Ba$_3$OS$_2$ (#164), +2.4% uniaxial strain along [1-100] by LAK -> V/N 29.7 A^3/atom
ordered In$_{0.8}$Al$_{0.2}$P$_{0.8}$Sb$_{0.2}$ (#160) by PET-MAD-S 1.6 (machine-learned potential) -> V/N 26.2 A^3/atom